## WNb2TaP4 (Pmm2), neutral antisite tantalum on the niobium sublattice (Ta(Nb)) (site 1 of 2), supercell of 32 atoms
r²SCAN results
DOS within ~0.4 eV of E_F: 0.312 states/eV per atom

## Rh8CaSr3 (Cm), neutral strontium vacancy (V(Sr)) (next to 12 Rh and 4 Sr), supercell of 36 atoms
HSE06 results
remark: doubtful: the average over energy may be far from the value at the Fermi level itself, and can even change the other way
DOS within ~0.4 eV of E_F: 0.581 states/eV per atom

## Al3Ga2Sb5 (100) surface (I-4m2), film 6.5 angstroms in thickness
HISS results
computed E_g: 0.74 eV

## Cu4NiPtCo2 (11-20) surface (P3m1), film 6.4 angstroms in thickness
HISS results
DOS within ~0.2 eV of E_F: 0.280 states/eV per atom
spin polarization near the Fermi level: -7.41 %
largest local magnetic moment (spin contribution): 2.017 μ_B

## LaMg8, film with its surfaces parallel to the (110) planes, around 14 Å thick, {100} surface in the parent cubic setting
PBEsol results
DOS within ~0.2 eV of E_F: 0.633 states/eV per atom

## Pt3SrP (C2/m), barium at the strontium position (Ba(Sr)), 1 of 6 replaced
r²SCAN results
remark: doubtful: the cells may differ in a second way, such as a distortion that only some of them made, so their differences needn't come from the stated change
DOS within ~0.4 eV of E_F: 0.326 states/eV per atom

## Co7Ti4Ge3Si3 (R3m), nickel at the cobalt position (Ni(Co)) (12-fold site), 1 of 14 replaced
r²SCAN results
energy of substitution: -0.04 eV

## Pt9TaHf2 (P4/mmm), titanium at the hafnium position (Ti(Hf)), 1 of 4 replaced
PBEsol+DMFT results
largest long-lived d-shell local moment in the paramagnetic state: 0.644 μ_B
max. instantaneous d moment: 1.633 μ_B

## Ga2CuAsSe2 (110) surface (Cmc21), film 11.9 angstroms in thickness
HSE06 results
computed E_g: 1.40 eV

## InHf4N3 (P63/mmc)
r²SCAN results
DOS within ~0.4 eV of E_F: 0.230 states/eV per atom

## Zn3Ni4Ge (Fmmm)
PET-OMat-S (machine-learned potential) results
V/N: 12.1 Å^3/atom

## Pd6TiSr (P4/mmm), neutral strontium vacancy (V(Sr)), supercell of 32 atoms
r²SCAN results
average displacement of first-nearest-neighbor atoms away from the defect site: -0.162 Å
largest displacement magnitude among host-lattice atoms: 0.378 Å

## Ga3NiLa4 (Pmm2)
HSE06 results
DOS within ~0.4 eV of E_F: 0.748 states/eV per atom

## BiAgOSe (P4/nmm)
r²SCAN results
m_e*: 0.19 m0

## Ti2CuH2 (I4/mmm), (100) surface, 6.2 Å film
HSEsol results
remark: doubtful: it includes the strain energy of another functional's geometry
surface energy per unit area: 2.00 J m⁻²

## Fe2Sc3Mg (101) surface (P4/mmm), film 11.9 angstroms in thickness
LDA results
remark: doubtful: the result may owe much to the strain of another method's geometry
DOS within ~0.2 eV of E_F: 1.108 states/eV per atom
spin polarization near the Fermi level: -26.79 %